First-principles data

When interstitial H near the interface of SiO2 on the polar faces of Al0.25Ga0.75N (3.6 Å into the amorphous SiO2 from interface 1, the metal face, (0001), of Al0.25Ga0.75N against SiO2, bonded to 1 O at charge +1, bonded to 1 Si at charge -1) is calculated with HISS (remark: one site in one model; the defect moves or rebonds away from this site; not converged with the cell's size; its depth differs with its charge; the same calculation in HSE06 missed its lab check), the energy of the +1/-1 transition level relative to the valence-band edge of Al0.25Ga0.75N is 3.44 eV.